{"formula": "interstitial H in loosely packed, low-density amorphous InGaZnO₄ (4.75 g/cm³)", "case": "168-atom cell, configuration 3, Fermi energy at the conduction band edge, ½H₂ reference", "xc": "HSE06", "remark": "a learned potential made the glass; not checked against measurements", "E_f at the most stable site (q = +1) [eV]": -1.07, "most-stable-site formation energy (charge -1, only hydridic H counted at -1) [eV]": 0.04}